Computed values

compound & symmetry & case & functional & remark & result \\
\hline
tin at the coincidence-lattice interface between Mo(110) and the N-terminated (000-1) face of wurtzite-structure AlN & - & one solute atom per 0.84 nm², matched at 6:5 surface cells, rotated by 19.5°, AlN strained by 1.4% and -0.6% & PBEsol & not checked against measurements; an idealized interface, with no sites tried inside the AlN & lowest segregation energy, referenced to a substitutional site in bulk Mo (negative values favour segregation) -0.18 eV \\
bixbyite In2O3 & Ia-3 & N on O's site next to N on O's site, charge +2, spin 1, about C2 symmetry, nucleus: In with 4 O at 2.10 to 2.14 Å and 2 N at 2.25 Å, 2.25 Å from the atom with the most spin & DD-PBE0 on HSE06 geometries & the isotropic part lacks core polarization & ¹¹⁵In isotropic hyperfine constant -139 MHz; b(¹¹⁵In) (A∥ = a + 2b) 10.5 MHz \\
reaction Cu(P(CH3)3)(acac)* → Cu(P(CH3)3)* + acac* on Al-terminated θ-CuAl2(001) precovered with 2.7 CH3CH(CH2)CH3 per nm² & - & 1.83 nm² cell, acac: acetylacetonate & harmonic transition-state theory on r2SCAN+rVV10//rev-vdW-DF2 & the same calculation in rev-vdW-DF2 missed its lab check on clean surfaces' barriers; the surface itself rearranges; a bond is so stretched that an adsorbate may be little more than its pieces; the layer rearranges into a higher form than its reference, and a lower one may exist; an adsorbed state may be short-lived; it may split as it lands; the search may have missed a lower arrangement of the layer; no saddle, as the path falls straight to the products; may be too fast, as any rise to the separated fragments isn't counted & lg(k_fwd/s⁻¹) at 200 °C 10.6; lg(k_fwd/s⁻¹) at 300 °C 10.9; lg(k_fwd/s⁻¹) at 400 °C 11.1 \\
SiC & F-43m & interstitial Li at the C core of the Lomer edge dislocation, Burgers vector 1/2⟨110⟩, line along ⟨110⟩, glide plane (001), core structure: 5/7 ring, one defect per 12.3 Å of line & r2SCAN & this method missed its lab check in Si; the crystal between the cell's cores is strongly sheared & dislocation binding energy for a Fermi level 0.34 eV above the valence band maximum, positive if attractive 1.50 eV; dislocation binding energy for a Fermi level 1.66 eV above the valence band maximum, positive if attractive 1.50 eV \\
surface reaction Si3H8* → SiH3SiHSiH3* + H* on the silicon-terminated (111) face of C54-phase TiSi2 at an initial N(CH3)2 coverage of 3.7 per nm² & - & 1.36 nm² cell & harmonic transition-state theory on r2SCAN+rVV10//rev-vdW-DF2 & the same calculation in rev-vdW-DF2 missed its lab check on clean surfaces' barriers; the layer rearranges into a higher form than its reference, and a lower one may exist; any barrier to entering the layer is left out & log10 of the probability of reaction per impinging gas molecule at 300 °C, provided the layer does not block it -6.8 \\
amorphous In-Ga-Zn oxide (In:Ga:Zn = 2:1:1) & - & O atom (bonded to 3 In; 3.56 Å from the defect) at an O vacancy with one H 2.1 Å away (charge -1; as H on metal; the missing O was bonded to 2 Ga and 1 Zn; the metals nearest to the vacant site are Ga at 1.6 Å, Zn at 1.9 Å, Ga at 1.9 Å, Ga at 2.7 Å and Zn at 3.4 Å) & r2SCAN & not checked against measurements; a learned potential made the glass; it may ionize in a larger cell; metals trap two of the electrons, and in HSE06 such forms are almost never as stable as charge +1; without the cell's charged background, about 0.2 eV higher per unit of positive charge; with the core hole its sign may differ & initial-state O 1s core-level binding energy shift relative to the O average in the defect-free film 0.40 eV; change in the atom's initial-state O 1s binding energy on introducing the defect 0.03 eV \\
Ni48Al12O40 with an amorphous structure & - & melt-quenched, begun with parallel moments & r2SCAN on PBEsol geometries & its elements have begun to separate, so it may depend on the cell's size; this functional tends to overestimate metals' moments; a learned potential made the glass & average absolute atomic magnetic moment 0.41 μ_B; maximum on-site moment magnitude 1.36 μ_B \\
reaction Rh(acac)(cod)* → Rh(cyclo[CCH2CH2CHCHCH2CH2CH])(acac)* + H* on Rh(211) precovered with 5.6 Al per nm² & - & 1.78 nm² cell, acac: acetylacetonate, cod: 1,5-cyclooctadiene & harmonic transition-state theory on r2SCAN+rVV10//rev-vdW-DF2 & the same calculation in rev-vdW-DF2 missed its lab check on clean surfaces' barriers; the slab's lower magnetic state isn't used; may be too fast, as any rise to the separated fragments isn't counted & log10 of the fraction of gas-phase collisions with the surface that lead to reaction at 300 °C 0.0 \\